Simulation summary

| Crystal | Case | Method | Remark | ¹⁷O C_Q [MHz] | η_Q |
|---|---|---|---|---|---|
| amorphous gallium zinc oxide with an atomic Ga:Zn ratio of 5:1 | O atom (of a hydroxyl; neighbours Ga at 1.90 Å (which has 4 O), Ga at 2.01 Å (5 O); H at 1.001 Å; 1.0 Å from the defect) at interstitial H (charge -1; as a hydroxyl; nearest metals Ga at 2.3 Å, Ga at 2.4 Å, Ga at 2.6 Å, Zn at 2.7 Å and Ga at 3.1 Å) | r²SCAN | such values missed their lab check; a learned potential made the glass; metals trap two of the electrons | 5.95 | 0.45 |